DFT results

γ′-Cu3Al (001) grown on hexagonal AlN (11-20), fit 2 was studied in r2SCAN+rVV10 (remark: this method failed a lab check: work of separation), where its work of separation equals 1.68 J m-2.

Within r2SCAN+rVV10, Pbam Y4C5(010) on Fm-3m SrS(100) (remark: this method failed a lab check: work of separation) is found to have a work of separation of 0.819 J m-2.

Fm-3m PbS(100) on P4/nmm ThOTe(001) was studied in r2SCAN+rVV10, where its work of separation equals 0.385 J m-2, its closest atomic contact across the interface equals 3.37 angstrom and its interface dipole potential equals -0.217 eV.

rock-salt TbAs (100) grown on cubic NaBr (100) was studied in r2SCAN+rVV10 (remark: this method failed a lab check: work of separation), where its work of separation equals 0.828 J m-2.

cubic KCl (110) grown on orthorhombic BaCeO3 (001), fit 2 was studied in r2SCAN+rVV10, where its work of separation equals 0.732 J m-2, its closest atomic contact across the interface equals 2.79 angstrom and its interface dipole potential equals -0.476 eV.

Within r2SCAN+rVV10, the zircon-type HfSiO4 (101)–Rh (001) interface (remark: this method failed a lab check: a work of adhesion's change between two substrates) is found to have a work of separation of 1.87 J m-2, an adhesion work (no more than twice the surface energy of the metal) of 1.87 J m-2 and a contact angle (CA) of 113 deg.

F-43m AlP(110) on Pbca HfO2(010) was studied in r2SCAN+rVV10, where its work of separation equals 2.10 J m-2, its closest atomic contact across the interface equals 1.78 angstrom and its interface dipole potential equals 0.782 eV.

cubic YP (100) grown on rock-salt CdO (100) was studied in r2SCAN+rVV10 (remark: this method failed a lab check: work of separation), where its work of separation equals 1.27 J m-2.